[the study of doping limits (r2SCAN+rVV10, against HSE06's band edges)] CdSc2Se4 (Fd-3m): n-type doping limit below the conduction-band bottom = -0.55 eV, p-type doping limit above the valence-band top = -0.17 eV